Within PBE0 with 33% exact exchange, AgCoF3 (space group R-3c) (share: 33) is found to have a PBE0 gap (33% EXX) of 4.86 eV.